## Ag2Zn3 (R-3m)
HSE results
density of states within about 0.2 eV of the Fermi level: 0.199 states/eV per atom

## HgLaS₂ (Pmma), cell parameters taken from LaAuS₂
r2SCAN+SOC results
density of states within about 0.2 eV of the Fermi level: 0.632 states/eV per atom

## InSc₃O (Pm-3m)
r2SCAN-L results
density of states within about 0.2 eV of the Fermi level: 0.696 states/eV per atom

## Y₄S (R-3m)
r²SCAN results
density of states within about 0.2 eV of the Fermi level: 1.233 states/eV per atom

## ScNi4Cu (F-43m)
TM results
density of states within about 0.2 eV of the Fermi level: 1.032 states/eV per atom

## In2Au4SbBi (Fmmm)
r²SCAN results
remark: doubtful
density of states within about 0.2 eV of the Fermi level: 0.432 states/eV per atom

## Al₂LaB₂ (P-3m1)
HSE results
density of states within about 0.2 eV of the Fermi level: 0.407 states/eV per atom

## B2NAs (Pmn21)
OFR2 results
density of states within about 0.2 eV of the Fermi level: 0.033 states/eV per atom

## ZnYCdCa (P4mm)
DFT-LDA results
density of states within about 0.2 eV of the Fermi level: 0.789 states/eV per atom
mean Fermi velocity: 3.576 10⁵ m/s

## V₂TaHfGe₂ (P4mm)
LAK results
density of states within about 0.2 eV of the Fermi level: 0.351 states/eV per atom

## Ni₂SrB₂N (I4/mmm), cell parameters taken from SrRh₂B₂N
HSE results
density of states within about 0.2 eV of the Fermi level: 0.376 states/eV per atom

## AlBAsSb (R3m), under 8 GPa pressure
HSEsol results
density of states within about 0.2 eV of the Fermi level: 0.225 states/eV per atom
mean Fermi velocity: 11.84 10⁵ m/s